Simulation summary

Crystal, Case, Functional, Remark, "log10 of the net turnover frequency in s⁻¹ at 150 °C, neglecting competing reactions", "log10 of the net turnover frequency in s⁻¹ at 250 °C, neglecting competing reactions", "log10 of the net turnover frequency in s⁻¹ at 350 °C, neglecting competing reactions", "log10 of the net turnover frequency in s⁻¹ at 450 °C, neglecting competing reactions"
"methylated amorphous SiO2 (a model of SiOCH), with 2.8 Si-CH3 and 1.4 OH per nm²", "reaction OH* + aniline → NHPh* + H2O, 1.45 nm² cell, gas at 10 Pa", transition-state theory on HSE06-D3(BJ)//r2SCAN+rVV10, r2SCAN+rVV10 missed its lab check on sticking probabilities; one patch of a glass that a learned potential made; the slab may have a lower form; with estimated vibrations, -10.6, -8.9, -7.7, -6.8